{"compound": "CsK2Au3Bi2", "space_group": "R-3m", "method": "AM05", "formation energy [eV per atom]": -0.35}